DFT results

Calculations on PtCo2CuAl4 (I4/mmm) with hybrid DFT (HSE06) yield a DOS near E$_F$ (about ±0.4 eV) of 0.168 states/eV per atom, a degree of spin polarisation around E$_F$ of 9.40 % and a largest on-site spin moment of 1.566 μB.

Calculations on a neutral Te vacancy (site 4 of 4) in NbWTe4 (P-3m1) (48-atom cell, from the pure elements) with MACE-MPA-0 (machine-learned potential) (remark: doubtful: it includes the strain energy of another functional's geometry) yield an E$_{form}$ of 2.5 eV.